formula & symmetry & method & distance to the next valence band [eV] \\
\hline
HoAuSn & F-43m & r2SCAN meta-GGA & 0.00 \\
HgZrTeO6 & P-31c & r2SCAN meta-GGA & 0.29 \\